DFT results

| Formula | Space group | Functional | Remark | Maximum zone-center phonon frequency (no LO-TO splitting) [1/cm] |
|---|---|---|---|---|
| tetragonal ScMnPd2 | #123 | DFT (PBEsol) | without LO-TO splitting | 252 |
| orthorhombic Li8AgAuBr6 | #71 | PET-OMAD-S (machine-learned potential) | without LO-TO splitting | 372 |
| monoclinic SnV2O6 | #15 | PET-OMat-S (machine-learned potential) | without LO-TO splitting | 829 |
| orthorhombic FeGaIn | #47 | MACE-MPA-0 (machine-learned potential) | without LO-TO splitting | 234 |
| tetragonal ZrIr2Pd | #123 | DFT (PBEsol) | without LO-TO splitting | 217 |
| AgAuTl2Te8 | P-1 | PET-MAD-S 1.6 (machine-learned potential) | without LO-TO splitting | 168 |
| FeCoPtNi | Pmmm | MACE-MPA-0 (machine-learned potential) | without LO-TO splitting | 227 |
| Ag7Bi3 | C2/m | SevenNet-0 (machine-learned potential) | without LO-TO splitting | 115 |
| trigonal Al4W2Mo3 | #164 | EAM (force field) | without LO-TO splitting | 293 |
| trigonal ScHf2N3 | #164 | DFT (PBEsol) | without LO-TO splitting | 541 |
| triclinic As2SnTeSe4 | #1 | PET-OMAD-S+D3(BJ) (machine-learned potential) | without LO-TO splitting | 249 |
| monoclinic CdGa4O7 | #15 | MACE-MPA-0 (machine-learned potential) | without LO-TO splitting | 726 |